{"compound": "GaIrCoV", "space_group": "F-43m", "method": "r2SCAN", "size of the spin moment per vanadium atom with spin-orbit interaction included [Bohr magnetons]": 0.42, "size of the spin moment per cobalt atom with spin-orbit interaction included [Bohr magnetons]": 1.63, "net spin moment μ_S from a spin-orbit calculation [μB per formula unit]": 2.00}
{"compound": "Nb₃Ta₂B₆", "space_group": "Cmmm", "method": "r2SCAN", "principal EFG component V_zz at the Ta site [×10²¹ V/m²]": 4.41, "η_Q(Ta)": 0.50, "magnitude of e²qQ/h at the Ta site [MHz]": 338, "highest nuclear quadrupole resonance frequency of tantalum [MHz]": 70.6}
{"compound": "Cs6Au3ICl2", "space_group": "C2/m", "method": "r2SCAN+rVV10", "shortest Cs–Cl bond length [Å]": 3.46, "shortest Cs–Au bond length [Å]": 3.48, "shortest Cs–I bond length [Å]": 3.70}
{"compound": "Zn₆Ir₅Ni", "space_group": "Cmmm", "method": "r2SCAN", "(ρλ)_max (worst transport axis) [×10⁻¹⁶ Ω m²]": 10.4}
{"compound": "La2RhSn6", "space_group": "Amm2", "system": "119Sn Mössbauer spectrum", "method": "r2SCAN", "average isomer shift relative to CaSnO₃ or SnO₂ [mm/s]": 2.06}
{"compound": "Mn₂P₄O₁₃", "space_group": "P2₁/c", "method": "r2SCAN+U", "theoretical direct gap E_g^dir [eV]": 1.76}
{"compound": "LuAgC₂O₆", "space_group": "C2/c", "method": "r2SCAN", "mean Bader basin volume V_Bader of Ag [Å³]": 20.6, "mean Bader basin volume V_Bader of Lu [Å³]": 11.5, "mean Bader basin volume V_Bader of C [Å³]": 2.9, "mean Bader basin volume V_Bader of O [Å³]": 13.5}
{"compound": "IrBa₂F₈", "space_group": "C2/m", "method": "r2SCAN", "mean net atomic charge of Ba from Bader analysis [e]": 1.75, "mean net atomic charge of Ir from Bader analysis [e]": 2.19, "mean net atomic charge of F from Bader analysis [e]": -0.71}
{"compound": "PdSb3Se6", "space_group": "P21/m", "method": "r2SCAN+rVV10", "mean net atomic charge of Pd from Bader analysis [e]": 0.28, "mean net atomic charge of Sb from Bader analysis [e]": 0.97, "mean net atomic charge of Se from Bader analysis [e]": -0.53}
{"compound": "Tl2SrO4", "space_group": "Pnma", "method": "r2SCAN", "formation energy from the elements [eV per atom]": -1.49}
{"compound": "MnBeCa₂O₅", "space_group": "Cmc2₁", "method": "r2SCAN+U", "hole effective mass along the a axis [mₑ]": 1.3, "hole mass parallel to the c-axis [mₑ]": 4.7, "hole effective mass along the b axis [mₑ]": 6.4}
{"compound": "SnGa₃Sr", "space_group": "Imm2", "method": "r2SCAN", "C44 [GPa]": 28.0, "C55 [GPa]": 37.7, "C66 [GPa]": 18.3}